Computed values

Within SevenNet-0 (machine-learned potential), tetragonal Ce2InO2 (I4/mmm, #139) is found to have a bulk elastic modulus of 73 GPa.
Within DFT-PBEsol, Cu3Au-type ScIr3 is found to have a bulk elastic modulus of 274 GPa.
Cu3Au-type TaIr3 was studied in DFT (r2SCAN), where its bulk elastic modulus equals 339 GPa.
Within r2SCAN+rVV10, ZrSi3O8 (Cmmm) is found to have a bulk elastic modulus of 279 GPa.
Within PET-OMAD-S (machine-learned potential), rhombohedral In3BP2As2 (R3m, #160) is found to have a bulk elastic modulus of 68 GPa.
Within DFT (LDA), orthorhombic Al6PAs3Sb2 (Pmm2, #25) is found to have a bulk elastic modulus of 70 GPa.
NaSbO3 (P4/mbm) was studied in MACE-MPA-0 (machine-learned potential), where its bulk elastic modulus equals 137 GPa.
Within Stillinger-Weber (force field), monoclinic Cd4Zn4STe7 (Cm, #8) is found to have a bulk elastic modulus of 54 GPa.
Within DFT-PBEsol, rocksalt HfN (Fm-3m, #225) is found to have a bulk elastic modulus of 294 GPa. Measurements on it find a bulk modulus of 306 GPa (rock salt, from single-crystal elastic constants).
Within MACE-MPA-0 (machine-learned potential), orthorhombic Ga3P2Sb (Imm2, #44) is found to have a bulk elastic modulus of 68 GPa.
trigonal RuCoPtSi6 (P3m1, #156) was studied in PET-OMat-S (machine-learned potential), where its bulk elastic modulus equals 157 GPa.
tetragonal ordered Ga0.75Al0.25P (P-4m2, #115) was studied in GFN1-xTB (tight binding), where its bulk elastic modulus equals 70 GPa.
Within DFT-PBEsol, BeSe (F-43m) (on the lattice of BeS) is found to have a bulk elastic modulus of 150 GPa. In the lab, unstrained BeSe (zincblende, F-43m) shows a bulk modulus of 92 GPa.
hexagonal Mg4PCl5 (P-62m, #189) was studied in PET-OMAD-S (machine-learned potential), where its bulk elastic modulus equals 36 GPa.
Within DFT-PBEsol, hexagonal TaN (P63mc, #186) is found to have a bulk elastic modulus of 266 GPa. In the lab, TaN (phase not stated) shows a bulk modulus of 288 GPa.
orthorhombic MgLi2P (Pnma, #62) was studied in MACE-MPA-0 (machine-learned potential), where its bulk elastic modulus equals 40 GPa.
trigonal Cd3SeTe2 (P3m1, #156) was studied in DFT-PBE, where its bulk elastic modulus equals 38 GPa.
Within MACE-MPA-0 (machine-learned potential), ScGaN2 (P3m1) is found to have a bulk elastic modulus of 105 GPa.
orthorhombic ordered In0.75Al0.25As (Pmm2, #25) was studied in r2SCAN+D3(BJ), where its bulk elastic modulus equals 65 GPa.
fcc Al was studied in DFT-PBEsol, where its bulk elastic modulus equals 83 GPa. Experiment gives it a bulk modulus of 77 GPa (polycrystal, rolled).
hexagonal GeTe (P63/mmc, #194) was studied in PET-OMAD-S (machine-learned potential), where its bulk elastic modulus equals 49 GPa. Experimentally, GeTe (R3m) has a bulk modulus of 49.9 GPa.
Within DFT-PBEsol, half-Heusler MgAuSn is found to have a bulk elastic modulus of 75 GPa.
orthorhombic Sn2WReS8 (Pmm2, #25) was studied in PET-OMat-S (machine-learned potential), where its bulk elastic modulus equals 39 GPa.
Within MACE-MPA-0+D3(BJ) (machine-learned potential), orthorhombic Li2AgCl3 (Immm, #71) is found to have a bulk elastic modulus of 42 GPa.